| compound | symmetry | case | theory | remark | result |
|---|---|---|---|---|---|
| an extra Sn atom in hydrogenated amorphous silicon carbonitride (SiCN:H) with 39% H | - | charge +1, mean over cells' lowest sites | r2SCAN | the glass is a bond-switching model | Bader effective charge of Sn, positive for electron loss 0.72 e; total magnetisation 1 μ_B |
| Sn adatom on free-standing 1L 1H-MoS<sub>2</sub> with a MoS6 nanopore (one Mo and all six S bonded to it absent) | - | where it lands | r²SCAN+rVV10 | - | Bader effective charge of Sn, positive for electron loss -0.23 e; Hirshfeld moment on Sn 0.02 μ_B; total magnetisation 2 μ_B; shortest Sn–Mo interatomic distance 3.00 angstrom |
| indium gallium zinc oxide (InGaZnO<sub>4</sub>) | P2/m | N<sub>O</sub>-Sn<sub>Ga</sub>, Ga and Zn ordered in rows, charge 0, on the O site with 2 Ga at 1.88 to 2.15 Å and 2 Zn at 1.97 Å, atom: Sn with 4 O at 1.99 to 2.05 Å and 1 N at 2.06 Å, part of the defect | r2SCAN | - | ground-state Bader charge of Sn 2.38 e |
| rutile SnO2 | P42/mnm | C on O's site, charge +2, atom: Sn with 3 O at 2.02 to 2.32 Å and 1 C at 2.10 Å, 1.2 Å from the defect | r2SCAN | the vacancy's electrons may be shared out unevenly | ground-state Bader charge of Sn 1.40 e; Bader charge difference Δq of Sn (defective minus pristine crystal) -1.18 e |
| Cu | Fm-3m | brittle cleavage along a (100) sheet of Sn solutes occupying Cu lattice sites, 3.92 Sn per nm² or 1 per 4 primitive cells of the plane, neutral cell, cut between atomic planes 1.79 Å apart, with Sn on the relaxed surface after cleaving | r2SCAN | - | QTAIM atomic charge q(Sn) 0.24 e; d<sub>min</sub>(Sn-Cu) 2.583 angstrom; height of tin relative to the outermost substrate atom 0.54 angstrom |
| gaseous tris(dimethylamido)(methyl)tin (SnMe(NMe2)3) | - | Sn atom (bonded to 3 N and C), isolated molecule | r²SCAN on r²SCAN+rVV10 geometries | - | ground-state Bader charge of Sn 1.95 e; atoms-in-molecules (AIM) charge on Sn with the core vacancy present and its charge counted 2.14 e |
| zinc oxide (ZnO) | - | Cu<sub>Zn</sub>-Sn<sub>Zn</sub>, charge +1, atom: Sn with 4 O at 1.95 to 2.04 Å, part of the defect | r2SCAN | - | ground-state Bader charge of Sn 2.31 e |
| alpha-quartz SiO<sub>2</sub> | P3<sub>2</sub>21 | B<sub>Si</sub>-Sn<sub>Si</sub>, charge -1, atom: Sn with 4 O at 1.89 to 1.95 Å, part of the defect | r2SCAN | - | ground-state Bader charge of Sn 2.50 e |